{"formula": "amorphous InGaZnO₄ generated with a cooling rate of 3 K/ps", "case": "O atom (bonded to 1 In, 1 Ga and 1 Zn; to 2 In and 1 Ga without the defect; 3.49 Å from the defect) at interstitial H (charge +1; as a hydroxyl; nearest metals Zn at 2.5 Å, In at 2.6 Å, Ga at 2.9 Å, Zn at 2.9 Å and Zn at 3.1 Å)", "xc": "LAK on r2SCAN geometries", "remark": "such values missed their lab check; a learned potential made the glass; includes a lasting rearrangement of the glass", "nuclear quadrupole coupling constant C_Q of ¹⁷O [MHz]": -4.24}
{"formula": "amorphous SiO₂ surface bearing 4.1 OH groups per nm²", "case": "ethanethiol adsorbed, 1.45 nm² of surface per supercell", "xc": "transition-state theory on rev-vdW-DF2//r2SCAN+rVV10", "remark": "not checked against measurements; one patch of a glass that a learned potential made; the slab has a lower form", "Arrhenius E_a for molecular desorption at 250 °C [eV]": 0.68, "log10 of the molecular desorption rate constant in s⁻¹ at 150 °C": 8.0, "log10 of the molecular desorption rate constant in s⁻¹ at 250 °C": 9.5, "log10 of the molecular desorption rate constant in s⁻¹ at 350 °C": 10.6, "log10 of the molecular desorption rate constant in s⁻¹ at 450 °C": 11.3}